First-principles data

With r2SCAN ΔSCF on r2SCAN+rVV10 geometries, we obtain for a surface Cu atom (bonded to 9 Cu, and to O of the adsorbate; 0.1 Å above the adsorbate-free surface's top heavy atom) beside intact adsorbed EtCOOH on bare Cu(111) slab (θ = 1.14 nm⁻²) (remark: its lab check passed, but had no case like this) a BE(Cu 2p3/2) relative to the Fermi edge with single-line experimental calibration of 932.46 eV, a Cu 2p3/2 core-level shift with respect to the substrate line of -0.34 eV, an initial-state part of BE(Cu 2p3/2) − BE(substrate Cu 2p3/2) of -0.28 eV and a final-state contribution to the Cu 2p3/2 core-level shift relative to the substrate peak of -0.06 eV. Calculations on the reaction RhCl(OH)(g) + e⁻ → Rh(OH)⁺(g) + Cl(g) + 2e⁻ with B2GP-PLYP-D3(BJ)//ωB97X-D3(BJ) (remark: not checked against measurements; a ground state's spin is unsure) yield a 0 K thermochemical threshold energy of 11.85 eV. Calculations on the gas-phase reaction ZnCl(NiPr2) → ZnCl(NHiPr) + propene with PBE0-D3(BJ) yield an absolute value of the TS imaginary frequency of 950 cm^-1, a transition-state C-H bond length (bond being broken) of 1.730 Å, a transition-state N-C bond length (bond being broken) of 1.560 Å and a forming N-H bond length in the transition state of 1.137 Å. Calculations on the reaction O-H* + O-Zr(NMe2)3* → (O)2Zr(NMe2)2* + HNMe2 (later ligand exchange; following O-H* + Zr(NMe2)4 → O-Zr(NMe2)3* + HNMe2; the grafted Zr is bonded to two O of the surface) on monoclinic ZrO2(-111) with a bridging hydroxyl coverage of 4.5 OH/nm² (A = 1.33 nm² per surface cell) with ωB97M-V//r2SCAN+rVV10 (remark: r2SCAN+rVV10 missed its lab check on barriers) yield an Ea of 1.39 eV and a reverse activation barrier measured from the adsorbed final state of 0.66 eV. Calculations on the reaction NH3(g) → NH2* + H* (dissociative adsorption) at two bonded surface atoms (bare Si and bare Si) on otherwise hydrogen-terminated Si(110) surface (A = 1.25 nm² per surface cell) with HSE06-D3(BJ)//r2SCAN+rVV10 (remark: r2SCAN+rVV10 missed its lab check on barriers) yield an activation barrier relative to the adsorbed state of 1.16 eV, a transition-state energy relative to the separated reactants of -0.43 eV and an activation energy for the back reaction of 1.98 eV. With transition-state theory on rev-vdW-DF2//r2SCAN+rVV10, we obtain for the reaction [C6H17N2Si]* + HfCp2Cl2 → Cl* + [C6H17N2Si]Hf(C5H5)2Cl* (HfCp2Cl2 = dichlorobis(cyclopentadienyl)hafnium) at a full inhibitor layer of bis(dimethylamino)dimethylsilane (bound by SiMe2(NMe2)2 → SiC6H17N2* + ½ H2; 1.9 per nm²) on Ru(0001) (clean surface) (1.57 nm² surface unit cell, gas-phase pressure of 10 Pa) (remark: not checked against measurements; from a constrained structure, not a true saddle; the true top may be higher; with estimated vibrations) a log k (base 10, k in s⁻¹) for the surface reaction from the adsorbed state at 250 °C of -7.2. Calculations on an O atom (of a hydroxyl; neighbours Ga at 1.87 Å (which has 4 O), In at 2.27 Å (5 O); H at 0.993 Å; 0.99 Å from the defect) at an O vacancy holding two H (charge +2; as one H on metal and a hydroxyl; the missing O was bonded to 3 In and 1 Ga; nearest metals In at 2.1 Å, In at 2.2 Å, Ga at 2.3 Å, In at 2.4 Å and Ga at 3.4 Å) in non-crystalline InGaZnO4 with r2SCAN ΔSCF (remark: a learned potential made the glass; without the cell's charged background, about 0.2 eV higher per unit of positive charge) yield an O 1s core-level binding energy shift relative to the O average in the defect-free film of 1.29 eV. Calculations on the reaction Zr(NMe2)* + 3 F* → ZrF3(NMe2)(g) at the added Zr atom (originally bonded to 6 F) on β-phase ZrF4(100) with a single added ZrF4 unit (surface area of 1.54 nm² per cell) with RPBE//r2SCAN+rVV10 (remark: not checked against measurements) yield a desorption energy (E_des) of the etch product of -0.08 eV. With RPBE, we obtain for O-vacancy defect near the interface of an amorphous Al2O3 film on amorphous In3GaZn2O8 (0.6 Å into the amorphous In3GaZn2O8 from interface 2, total charge 0, reaction: the O vacancy + H2 → 2 H on its cations) (remark: one path at one site in one model; the products have a lower arrangement; not checked against measurements) a total-energy change from initial to final state of -0.25 eV. Calculations on the 30° Shockley partial dislocation in GaP in F-43m (Burgers vector 1/6⟨112⟩, line along ⟨110⟩, glide plane (111), core structure: glide set, with its core atoms paired along the line, dipole array with cores 19 Å apart) with DFT (r2SCAN) (remark: not checked against measurements) yield a mean core energy of the Ga and P cores for a core radius of one Burgers vector of 0.165 eV/Å, a total energy per unit length of dislocation line, E_core + Eel + ESF, Ga/P core average of 0.450 eV/Å, a prelogarithmic energy factor of 0.147 eV/Å and a volume change per unit dislocation length, Ga/P core average of 1.4 Å³/Å. Calculations on an O atom (bonded to 3 Ga; 3.08 Å from the defect) at an O vacancy holding one H (charge +1; as H on metal; the missing O was bonded to 4 Ga; nearest metals Ga at 1.8 Å, Ga at 2.1 Å, Ga at 2.2 Å, Ga at 2.3 Å and Ga at 3.4 Å) in non-crystalline Ga2O3 with DFT (r2SCAN) (remark: such values missed their lab check; a learned potential made the glass) yield a ¹⁷O quadrupolar coupling constant C_Q of 5.72 MHz and an EFG asymmetry parameter η of 0.55. With r2SCAN (VASP), we obtain for the In_Si substitutional defect at a (0001) double Shockley SF (DSSF) with (6,2) stacking in SiC in P63mc (4H host, Zhdanov sequence running toward the Si-terminated surface, -1 charge state, energy zero at its bulk hexagonal site on the polar SF's lower-energy side) (remark: not checked against measurements; uncertain by about 0.01 eV from the potential step across the fault) a site energy E_site in cubic (ABC) stacking at a distance of 0.9 Å from the central plane of the fault in the anion-face direction of 0.222 eV, an E_site at d = 1.6 Å from the fault center (cation-face side, cubic layer) of 0.155 eV, a site energy E_site in cubic (ABC) stacking at a distance of 3.5 Å from the central plane of the fault in the anion-face direction of 0.286 eV, an E_site at d = 4.1 Å from the fault center (cation-face side, cubic layer) of 0.084 eV and an E_site at d = 14.2 Å from the fault center (cation-face side, cubic layer) of 0.035 eV. With DFT-PBEsol, we obtain for Cr hopping between interstitial positions in monoclinic HfO2 in P21/c (path: the lowest for long-range travel along one line, charge +3) (remark: a rival form or path lies close; not checked against measurements) a migration volume ΔVm = ∂Em/∂P of 8.0 Å3. With DD-r2SCAN, we obtain for As on the Ga site in GaAs (M_tot = 1 μ_B at q = +1, M_tot = 0 μ_B at q = 0) (remark: this level is far from its measurements; such barriers missed their lab check, and real ones can be far lower) a classical electron trapping barrier from configuration-coordinate potential energy curves, defect charge +1 before capture of 0.37 eV, an electron capture barrier from Marcus theory (initial charge state +1) of 0.37 eV, a classical barrier for hole capture at charge state 0 (configuration-coordinate diagram) of 1.32 eV and a ΔEb for h⁺ capture (Marcus), initial charge state 0 of 1.04 eV. Calculations on interstitially incorporated Pt in amorphous Pd78Cu6Si16 (largest-void insertion with ionic relaxation, mean of the per-site values) with DFT (r2SCAN) (remark: not checked against measurements; a learned potential made the glass; other atoms move most in some hops) yield a saddle-point solution energy of the lowest-barrier hop vs. bulk Pt of 1.13 eV. With DFT (r2SCAN), we obtain for a Zn atom (neighbours O at 1.86, 1.94 and 2.24 Å; H at 1.69 Å; nearest metal Ga at 2.77 Å; 1.69 Å from the defect) at an O vacancy holding one H (charge 0; as H on metal; the missing O was bonded to 1 In and 3 Zn; nearest metals Zn at 1.7 Å, In at 1.9 Å, Zn at 2.1 Å, Zn at 2.6 Å and Zn at 3.5 Å) in amorphous multicomponent oxide with In, Ga and Zn cations in a mole ratio of 1:1:2 (remark: a learned potential made the glass; it may ionize in a larger cell; this form is never the stable one in HSE06) an integrated s spin density within the atom's PAW sphere of -0.004 electrons, a p-orbital spin population in the atom's PAW sphere of 0.002 electrons and an on-site d spin population (PAW sphere) of 0.020 electrons. With r2SCAN on HSE06 geometries, we obtain for C replacing O in alpha-Al2O3 (charge 0, spin 1, about C2 symmetry, nucleus: O with 4 Al at 1.85 to 2.06 Å, 2.6 Å from the atom with the most spin, mean of 2 alike) (remark: in a test radical the isotropic part was over 25% off the all-electron value) an a_iso(¹⁷O) of -16.3 MHz and an anisotropic ¹⁷O hyperfine coupling constant b (A∥ = a + 2b) of -4.99 MHz. With ωB97M-V/SMD//B3LYP-D4 with no outer waters, we obtain for the triply charged cation [Fe(C3H4N2)2(H2O)4]³⁺ in water (octahedral, sextet, ligand bound by 2 ring N, protonated at ring N ×2; ligand, in any protonation state: pyrazole) a partial charge on Fe from IAO population analysis of 1.95 e, a mean intrinsic atomic orbital charge per pyrazole ligand of 0.23 e, an average IAO charge per water ligand of 0.15 e, a highest IAO charge on any H atom of 0.457 e and a net spin population (α − β) on Fe of 4.37. Calculations on an In atom (bonded to 6 O; 3.26 Å from the defect) at interstitial H (charge +1; as a hydroxyl; nearest metals In at 2.4 Å, Zn at 2.5 Å, In at 2.6 Å, Zn at 2.9 Å and In at 3.2 Å) in amorphous indium zinc oxide with an atomic In:Zn ratio of 5:1 with DFT (r2SCAN) (remark: not checked against measurements; a learned potential made the glass; without the cell's charged background, about 0.2 eV higher per unit of positive charge; with the core hole its sign may differ) yield an initial-state indium 1s core-electron binding energy minus its mean value in the film without defects of -0.07 eV and an initial-state In 1s core-level binding energy shift relative to the same atom in the defect-free structure of 0.10 eV. Calculations on Hf replacing Zn in ZnO (defects of charge +2 at 1×10²⁰ cm⁻³, no scattering by free electrons or holes, mean over crystal directions) with PBEsol (partly with r2SCAN force constants) + T-matrix and Boltzmann transport (remark: the same calculation in r2SCAN missed its lab check on dopants that give free carriers; the defect's scattering is probably a little low; the change in the bonds probably reaches beyond the atoms calculated) yield a lattice thermal conductivity κL at 200 K of 33.8 W/m-K, a lattice thermal conductivity κL at 400 K of 19.4 W/m-K and a lattice thermal conductivity κL at 600 K of 13.3 W/m-K. Calculations on a free-standing 5.07 nm thick (111) film of Al in Fm-3m (22 atomic layers, 300 K, current along [10-1]) with DFT (r2SCAN) (remark: not checked against measurements) yield a conductance per unit width in the ballistic limit of 73.4 G₀/nm, a ballistic conductance per unit cross-sectional area of 1.12 ×10¹⁵ S/m², a bulk-normalized ballistic conductance per area of 0.818 and a σ/σ_bulk (same constant τ) of 0.675. With DFT (r2SCAN), we obtain for cubic rocksalt (B1) Al0.67Sc0.33N with 8.33% gallium substitution on the cation sublattice (σ = 0, single SQS configuration, Al28Sc16Ga4N48) an a of 4.232 Å. Calculations on bis(acetylacetonato)dicarbonylruthenium adsorbed on a full inhibitor layer of (dimethylamino)trimethylsilane (bound by SiMe3(NMe2) + H* → SiC3H9* + C2H7N; 2.8 per nm²) on amorphous SiO2 with 4.1 OH/nm² (A = 1.45 nm² per cell) with transition-state theory on optB88-vdW//r2SCAN+rVV10 (remark: not checked against measurements; one patch of a glass that a learned potential made; the slab has a lower form; with estimated vibrations) yield a kB T² d ln k_des/dT for molecular desorption at 250 °C of 1.05 eV, a log10 of the molecular desorption rate constant in s⁻¹ at 150 °C of 6.2, a log10 of the molecular desorption rate constant in s⁻¹ at 250 °C of 8.6 and a log10 of the molecular desorption rate constant in s⁻¹ at 350 °C of 10.2. Calculations on the gas-phase dissociative electron attachment e⁻ + SiMe3(SH) → SiMe3 + SH⁻ with ωB97M-V//ωB97X-D3(BJ) (remark: not checked against measurements) yield a 0 K thermochemical threshold energy of 1.85 eV.